HSE06 gives interstitial Na in MgZn3Se4 (space group P-43m) (an ordered alloy) a nearest-neighbour Na–Zn distance, charge state +1 of 2.71 Å.